First-principles data

PET-OMat-S+D3(BJ) (machine-learned potential) run on Te3Se4 (space group No. 12), neutral vacancy on the selenium sublattice (3-fold site), 35-site supercell, μ_Te at the Te-rich limit (remark: doubtful: the cells may differ in a second way, such as a distortion that only some of them made, so their differences needn't come from the stated change) finished: formation energy E_f = 0.82 eV
r²SCAN run on Zn2PBr (space group I-42d), neutral P-on-Br antisite, 32-atom cell finished: average outward displacement of the defect's nearest neighbors = -0.334 Å, maximum host-atom displacement = 0.343 Å
PET-OMat-S (machine-learned potential) run on Zn3Pd (space group No. 221) finished: atomic volume = 14.5 Å^3/atom
r2SCAN+D3(BJ)-ATM run on AlIn2Sc5(100) surface (space group No. 139), 8.9 Å thick film finished: specific surface energy = 1.30 J/m2
HSE run on AgYbO2 (space group No. 166) finished: N(E) within ~0.4 eV of EF = 0.638 states/eV per atom
HSE run on Al2NiNb(110) surface (space group No. 123), 10.1 Å thick film finished: N(E) within ~0.2 eV of EF = 0.360 states/eV per atom
r2SCAN+rVV10 run on AgC2S2O6F6 (space group No. 2), ultrathin sheet, 2-layer finished: N(E) within ~0.2 eV of EF = 0.130 states/eV per atom
PET-OMat-S (machine-learned potential) run on Ni (space group R-3m), neutral Ni interstitial, 27-atom cell, from the pure elements finished: formation energy E_f = 4.72 eV
HSE06+D3(BJ) run on ordered Hf0.6Ti0.4SSe (space group No. 8), ultrathin sheet, 1-layer finished: calculated bandgap = 0.89 eV
HSE run on Mn3Ge (space group No. 194) finished: N(E) within ~0.4 eV of EF = 0.511 states/eV per atom, spin polarization near the Fermi level = -54.86 %, maximum local spin moment = 4.265 Bohr magnetons; vs experiment: ordered moment = 2 μB (hexagonal, for Mn, neutron diffraction)
r2SCAN+rVV10 run on YRuGa3 (space group Pm-3m), Pb substituting for Ga (14-fold site), 1 in 18 finished: substitution energy E_sub = -0.05 eV
TPSS run on Na4MgSi2Se6 (space group C2), neutral Mg-on-Na antisite (site 3 of 4), 26-atom cell finished: total spin magnetic moment of the cell = 0.960 Bohr magnetons, maximum local spin moment = 0.084 Bohr magnetons
MACE-MPA-0 (machine-learned potential) run on Cu2PS4 (space group No. 121) finished: bulk modulus = 38 GPa
PET-OMat-S (machine-learned potential) run on β-KSiH3 (space group Pnma), Ga substituting for Si, 1 in 8 finished: substitution energy E_sub = 0.60 eV
r²SCAN run on CuPdZrMg (space group No. 216) finished: N(E) within ~0.4 eV of EF = 0.630 states/eV per atom
DFT-LDA run on ordered Sn0.5Si0.5 (space group No. 4) finished: N(E) within ~0.4 eV of EF = 0.289 states/eV per atom
r²SCAN run on Al3Rh2Ru (space group No. 123), neutral hydrogen interstitial, 24-site supercell finished: maximum host-atom displacement = 0.112 Å
HSE run on Co3Mn(11-20) surface (space group No. 187), 6.1 Å thick film (remark: doubtful: the cells may differ in a second way, such as a distortion that only some of them made, so their differences needn't come from the stated change) finished: maximum local spin moment = 4.199 Bohr magnetons
r²SCAN run on Sc2SbTe(110) surface (space group No. 123), 5.8 Å thick film finished: calculated bandgap = 0.00 eV
BLYP run on Nb2MgO6 (space group No. 14), neutral interstitial oxygen, 36 atoms per supercell, pure elements as reference (remark: doubtful: it includes the strain energy of another functional's geometry) finished: formation energy E_f = 2.14 eV
GGA-PBEsol run on Sr2Pt4Zn3Ga (space group C222), Co substituting for Pt (site 1 of 3), 1 in 12 finished: unit-cell parameter a = 5.974 Å, unit-cell edge length b = 6.061 Å, unit cell dimension c = 10.46 Å, average of the 4 shortest interatomic distances from the doping site = 2.438 Å, ΔV/V (per-atom volumes) = -0.558 %
r²SCAN run on In4Ca9N (space group No. 2) finished: unit-cell parameter a = 5.294 Å, unit-cell edge length b = 9.254 Å, unit cell dimension c = 9.254 Å
r2SCAN+rVV10 run on CrCdO6I (space group P312), neutral Cr interstitial, 27-atom cell (remark: not the ground state) finished: total spin magnetic moment of the cell = 9 Bohr magnetons, maximum local spin moment = 2.449 Bohr magnetons
r²SCAN run on Pd7W (space group No. 139) finished: N(E) within ~0.4 eV of EF = 0.760 states/eV per atom